1. Pt8Te (I4/mmm, No. 139): r²SCAN G-modulus 46.1 GPa, Young modulus 130 GPa, Poisson's ratio σ 0.41, density 19.5 g/cc, bulk modulus under hydrostatic loading 236 GPa, A^U 0.67
2. Bi2NpMoO8 (C2/m, No. 12): r2SCAN+U average QTAIM charge of Bi 2.03 e, average QTAIM charge of Np 2.81 e, average QTAIM charge of Mo 2.40 e, average QTAIM charge of O -1.16 e